First-principles data

MS-B86bl run on tetragonal Al6Ta in #139 finished: calculated E_gap = 0.00 eV
r2SCAN+rVV10 run on rhombohedral CrTi4C2N3 in #160, F-for-N substitution (FN) (site 1 of 3), 1/12 substitution (remark: doubtful) finished: net spin magnetic moment per cell = 8.475 μ_B
SCAN run on trigonal HfSi2C3 in #156, Al-for-Si substitution (AlSi) (site 4 of 4), 25% Al doping (remark: doubtful: the moment doesn't fit the electron count, so bands are partly filled on this k-mesh) finished: net spin magnetic moment per cell = 0.536 μ_B, highest spin magnetic moment among all atomic sites = 0.149 μ_B
r2SCAN run on HfCo6Ga5 in Cmmm, (010) surface, 12.2 Å film finished: highest spin magnetic moment among all atomic sites = 1.568 μ_B
PBEsol run on orthorhombic Ga4CaSrO8 in #44, neutral interstitial Sr (Sr_i), 28-atom simulation cell, with respect to the elemental phases finished: defect formation enthalpy ΔHf = -0.76 eV
HSE06 run on orthorhombic Al4InAs3Sb2 (100) surface in #44, slab thickness = 8.4 Å finished: calculated E_gap = 1.35 eV
r2SCAN run on orthorhombic GaVO3 (110) surface in #63, slab thickness = 9.0 Å (remark: not the ground state; doubtful: the cell's symmetry or starting geometry may have kept it from a lower structure) finished: calculated E_gap = 0.18 eV
PBEsol run on MnSnSb2O8 in Cmmm, neutral Mn-on-Sb antisite, 24-atom cell, from the pure elements (remark: not the ground state) finished: defect formation enthalpy ΔHf = -0.94 eV
LDA run on hexagonal ZnCaGe (10-10) surface in #189, slab thickness = 17.9 Å finished: density of states within about 0.2 eV of the Fermi energy = 0.215 states/eV per atom
r2SCAN run on SnGe4STe2Se2 in Pm (remark: doubtful: it includes the strain energy of another functional's geometry) finished: ΔEf = -0.13 eV/atom
GAM run on monoclinic AuIrTi in #12 finished: density of states within about 0.2 eV of the Fermi energy = 0.695 states/eV per atom
PBEsol run on orthorhombic Ni3PtPd2FeMn in #47 finished: a = 3.644 Å, lattice parameter b = 3.699 Å, c = 7.444 Å, mass density = 11.50 g cm⁻³, average distance from each atom to its closest neighbor = 2.548 Å, mean separation ⟨d⟩ between platinum and its 12 closest neighbors = 2.658 Å
PBEsol run on tetragonal Zr2Si2TeSe in #99 finished: K0 = 87 GPa
HISS run on In2SSeTe, freestanding sheet (remark: doubtful) finished: conduction band minimum below the vacuum level = 5.51 eV
PBEsol run on perovskite ZrLaNO2, neutral O vacancy (VO), 40-atom simulation cell, with respect to the elemental phases finished: defect formation enthalpy ΔHf = 6.38 eV
HISS run on CaMgSb2 in Pmmn, (100) surface, 8.7 Å film finished: calculated E_gap = 0.53 eV